Computed values

r²SCAN on HSE06 geometries predicts that a S_O-V_Hf pair in monoclinic hafnia (charge -1, spin 1/2, on the O site with 3 Hf at a mean 2.08 Å, about C1 symmetry, nucleus: O with 2 Hf at 1.96 to 1.98 Å, 2.37 Å from the atom with the most spin) (remark: this charge is never the stable one) has a quadrupole coupling eQVzz/h of ¹⁷O of -1.96 MHz and a net spin on the atom (in its Voronoi cell) of 0.190 electrons. HSE06 hybrid DFT gives a Ge_Si-Cu_i pair in α-quartz silica [#154] (charge +2, spin 1/2, about C1 symmetry, nucleus: O with 1 Si at 1.68 Å, 1 Ge at 1.78 Å and 1 Cu at 2.16 Å, 2.16 Å from the atom with the most spin) (remark: the sign means little, as η is near 1) a quadrupole coupling eQVzz/h of ¹⁷O of 5.67 MHz and a field-gradient asymmetry η of 0.94. r²SCAN on HSE06 geometries predicts that a Cl_O-Ta_Zr pair in monoclinic zirconium dioxide [#14] (charge -1, spin 1/2, on the O site with 3 Zr at a mean 2.09 Å, about C1 symmetry, nucleus: O with 2 Zr at 2.06 to 2.13 Å and 1 Ta at 2.09 Å, 2.09 Å from the atom with the most spin) (remark: this charge is never the stable one; the sign means little, as η is near 1) has a quadrupole coupling eQVzz/h of ¹⁷O of -1.47 MHz. r²SCAN on HSE06 geometries gives Hf on Al's site next to a vacancy of Al in α-Al2O3 [R-3c] (charge -1, spin 1/2, about C1 symmetry, nucleus: O with 4 Al at 1.86 to 2.02 Å, 2.5 Å from the atom with the most spin) (remark: the sign means little, as η is near 1) a quadrupole coupling eQVzz/h of ¹⁷O of 0.86 MHz. r²SCAN on HSE06 geometries gives a N_O-Ti_Mg pair in rocksalt magnesium oxide (charge +2, spin 1/2, about C2v symmetry, nucleus: O with 1 Ti at 2.01 Å and 5 Mg at 2.14 to 2.23 Å, 4.01 Å from the atom with the most spin) a quadrupole coupling eQVzz/h of ¹⁷O of -0.40 MHz and a net spin on the atom (in its Voronoi cell) of -0.002 electrons. r²SCAN on HSE06 geometries predicts that an Al_Hf-Ga_Hf pair in ordered Hf0.5Zr0.5O2 [#7] (polar orthorhombic phase, Hf and Zr in alternate (001) planes, charge -1, spin 1/2, about C1 symmetry, nucleus: O with 1 Al at 1.85 Å and 1 Zr at 2.22 Å, with the most spin) (remark: this charge is never the stable one) has a quadrupole coupling eQVzz/h of ¹⁷O of -11.1 MHz and a net spin on the atom (in its Voronoi cell) of 0.683 electrons. DD-PBE0 on HSE06 geometries predicts that Zn on Y's site in cubic Y2O3 [Ia-3] (charge +1, spin 1, on the Y site with 6 O at a mean 2.28 Å, about C2 symmetry, nucleus: O with 4 Y at 2.24 to 2.38 Å, 2.8 Å from the atom with the most spin, mean of 2 alike) (remark: a lower, rearranged state exists; the sign means little, as η is near 1) has a quadrupole coupling eQVzz/h of ¹⁷O of -1.04 MHz. r²SCAN on HSE06 geometries predicts that Cu on Zn's site next to S on O's site in wurtzite ZnO [P63mc] (charge 0, spin 1/2, about Cs symmetry, nucleus: O with 1 Cu at 1.91 Å and 3 Zn at 1.96 to 1.98 Å, 1.91 Å from the atom with the most spin, mean of 2 alike) has a quadrupole coupling eQVzz/h of ¹⁷O of 0.79 MHz and a net spin on the atom (in its Voronoi cell) of 0.086 electrons. r²SCAN on HSE06 geometries gives Li on Ga's site next to a vacancy of O in β-Ga2O3 [C2/m] (charge +1, spin 1/2, on the Ga site with 4 O at a mean 1.84 Å and the O site with 3 Ga at a mean 1.91 Å, about C1 symmetry, nucleus: O with 3 Ga at 1.86 to 2.01 Å, 2.53 Å from the atom with the most spin) a quadrupole coupling eQVzz/h of ¹⁷O of 2.45 MHz and a net spin on the atom (in its Voronoi cell) of 0.166 electrons. r²SCAN on HSE06 geometries gives the point defect Ag_In in c-indium(III) oxide (charge +1, spin 1/2, on the In site with 6 O at a mean 2.18 Å, about Ci symmetry, nucleus: O with 3 In at 2.14 to 2.20 Å and 1 Ag at 2.24 Å, 2.24 Å from the atom with the most spin, mean of 2 alike) a quadrupole coupling eQVzz/h of ¹⁷O of -3.32 MHz and a net spin on the atom (in its Voronoi cell) of 0.246 electrons. r²SCAN on HSE06 geometries predicts that Al on Si's site next to N on O's site in HfSiO4 [I41/amd] (charge +3, spin 1/2, about C1 symmetry, nucleus: O with 1 Si at 1.63 Å and 2 Hf at 2.14 to 2.22 Å, 3.14 Å from the atom with the most spin) has a quadrupole coupling eQVzz/h of ¹⁷O of -2.25 MHz and a net spin on the atom (in its Voronoi cell) of 0.006 electrons. r²SCAN on HSE06 geometries predicts that Ag on Ti's site in tetragonal SrTiO3 [I4/mcm] (charge -2, spin 1/2, about Ci symmetry, nucleus: O with 2 Ti at 1.88 to 2.01 Å and 2 Sr at 2.57 to 2.65 Å, 5.9 Å from the atom with the most spin, mean of 2 alike) (remark: some of the distortion may be the host's own) has a quadrupole coupling eQVzz/h of ¹⁷O of -0.68 MHz and a net spin on the atom (in its Voronoi cell) of 0.005 electrons. r²SCAN on HSE06 geometries predicts that the point defect Cd_Ge in rutile germania [#136] (charge -1, spin 1/2, about D2h symmetry, nucleus: O with 2 Ge at 1.79 Å and 1 Cd at 2.11 Å, 2.11 Å from the atom with the most spin, mean of 2 alike) (remark: the sign means little, as η is near 1) has a quadrupole coupling eQVzz/h of ¹⁷O of 6.48 MHz. r²SCAN on HSE06 geometries predicts that a Mg_Ti-H_i pair in rutile (titanium dioxide) (charge 0, spin 1/2, about C1 symmetry, nucleus: O with 3 Ti at 1.95 to 1.97 Å, 2.73 Å from the atom with the most spin) (remark: this charge is never the stable one) has a quadrupole coupling eQVzz/h of ¹⁷O of 1.48 MHz and a net spin on the atom (in its Voronoi cell) of 0.037 electrons. PBEsol on HSE06 geometries predicts that a F_O-H_i pair in zircon-type ZrSiO4 (charge -1, spin 1/2, about C1 symmetry, nucleus: O with 1 Si at 1.65 Å and 2 Zr at 2.17 to 2.25 Å, 4.49 Å from the atom with the most spin) (remark: the sign means little, as η is near 1) has a quadrupole coupling eQVzz/h of ¹⁷O of 2.88 MHz.